First-principles data

formula & symmetry & method & remark & formation enthalpy [eV per atom] & measured \\
\hline
rhombohedral LiPbF₃ & R3m, rhombohedral & r2SCAN meta-GGA & - & -2.83 & - \\
hexagonal FrYTe₂ & P6₃/mmc, hexagonal & optB86b-vdW & - & -1.41 & - \\
monoclinic K₂HfF₄BrCl & Cm, monoclinic & HSE06 hybrid DFT & doubtful: it includes the strain energy of another functional's geometry & -3.03 & - \\
rhombohedral Sr₂Ir₃Au & R3̄m, rhombohedral & vdW-DF-cx & - & -0.33 & - \\
hexagonal CsRbNaP & P6₃mc, hexagonal & vdW-DF3-opt2 & - & -0.29 & - \\
trigonal HfPt₂Se₄Te₂ & P3̄m1, trigonal & DFT (PBEsol) & doubtful: it includes the strain energy of another functional's geometry & -0.65 & - \\
tetragonal ScPt₆Cu & P4/mmm, tetragonal & WC & doubtful: it includes the strain energy of another functional's geometry & -0.59 & - \\
rhombohedral In₃Ga₂P₃As₂ & R3m, rhombohedral & HSE06 hybrid DFT & - & -0.36 & - \\
orthorhombic LiNO₂ & Imm2, orthorhombic & PBEsol+D3(BJ) & - & -1.09 & LiNO2 (phase not stated): formation enthalpy -372.4 kJ/mol (298 K) \\
Hf2SeS3 & P-3m1 & rVV10 & - & -1.59 & - \\
rock salt radium selenide & Fm3̄m, cubic & PBEsol+SOC & - & -1.90 & - \\
trigonal SbAuNiSn & P3m1, trigonal & HSE06 hybrid DFT & - & -0.21 & - \\
hexagonal Ag₃Al & P6₃/mmc, hexagonal & SCAN & doubtful: it includes the strain energy of another functional's geometry & -0.09 & - \\
trigonal BaMnWO₆ & P312, trigonal & HSE06 hybrid DFT & - & -2.30 & - \\
hexagonal Mg₂PtZn & P6₃/mmc, hexagonal & r²SCAN+D3(BJ)-ATM & - & -0.58 & - \\
cubic YAu₂Cd & Fm3̄m, cubic & PET-OMat-S (machine-learned potential) & - & -0.70 & - \\
hexagonal CsNaTe & P6̄m2, hexagonal & r²SCAN+D3(BJ) & - & -1.15 & - \\
cubic Ta₃Rh & Fm3̄m, cubic & RPA@PBEsol & doubtful: it includes the strain energy of another functional's geometry & -0.26 & - \\
rhombohedral Li₅HF₄ & R3̄m, rhombohedral & DFT-LDA & doubtful: it includes the strain energy of another functional's geometry & -2.66 & - \\
cubic RhPt & Pm3̄m, cubic & r2SCAN meta-GGA & - & 0.21 & - \\
rhombohedral CaHgAsCl & R3̄m, rhombohedral & HSE06+D3(BJ) & - & -1.29 & - \\
orthorhombic HgSiS & Pmn2₁, orthorhombic & HSE06 hybrid DFT & doubtful: it relaxed to a cell whose proportions differ from the given one's by over 8% & -0.03 & - \\
monoclinic Be₂Sn₂BiSb₃ & C2, monoclinic & MACE-MPA-0 (machine-learned potential) & - & 0.06 & - \\
SrIn2H2 & P-3m1 & PET-OMAD-S (machine-learned potential) & - & -0.31 & - \\
triclinic H₂InI₅ & P1, triclinic & DFT-LDA & doubtful: it includes the strain energy of another functional's geometry & -0.55 & - \\
monoclinic Mg₂Sn₂GeO₈ & C2, monoclinic & MACE-MPA-0+D3(BJ) (machine-learned potential) & - & -2.18 & - \\
hexagonal LuLiO₂ & P6₃/mmc, hexagonal & SevenNet-l3i5 (machine-learned potential) & - & -2.92 & - \\
orthorhombic ordered TaMo₁.₅W₀.₅ & Cmmm, orthorhombic & HSE06 hybrid DFT & - & -0.18 & - \\
cubic nickel digermanide & Fm3̄m, cubic & r2SCAN meta-GGA & - & -0.11 & - \\
hexagonal Ca₂PdAgP₂ & P6̄m2, hexagonal & SCAN & - & -0.98 & - \\
monoclinic In₂B₂O₄SeS & Cm, monoclinic & DFT-LDA & doubtful: it includes the strain energy of another functional's geometry & -1.78 & - \\
cubic PdAl₂ & Fm3̄m, cubic & r2SCAN meta-GGA & - & -0.64 & - \\